wurtzite GaN (P63mc), magnesium replacing gallium adjacent to oxygen replacing nitrogen
functional: r2SCAN
minimum computed energy of the pair at 3.23 Å relative to the pair at its shortest separation (total charge 0): 0.53 eV
minimum computed energy of the pair at 3.73 Å relative to the pair at its shortest separation (total charge 0): 0.58 eV
minimum computed energy of the pair at 3.74 Å relative to the pair at its shortest separation (total charge 0): 0.58 eV
minimum computed energy of the pair at 4.54 Å relative to the pair at its shortest separation (total charge 0): 0.59 eV

monoclinic HfO2, carbon replacing oxygen adjacent to tungsten replacing hafnium
functional: r2SCAN
remark: C_O–W_Hf can rearrange into a lower defect
minimum computed energy of the pair at 3.57 Å relative to the pair at its shortest separation (total charge 0): 3.48 eV
minimum computed energy of the pair at 3.73 Å relative to the pair at its shortest separation (total charge 0): 3.62 eV
minimum computed energy of the pair at 3.92 Å relative to the pair at its shortest separation (total charge 0): 3.34 eV
minimum computed energy of the pair at 4.28 Å relative to the pair at its shortest separation (total charge 0): 3.56 eV
minimum computed energy of the pair at 4.52 Å relative to the pair at its shortest separation (total charge 0): 3.42 eV
minimum computed energy of the pair at 4.77 Å relative to the pair at its shortest separation (total charge 0): 3.52 eV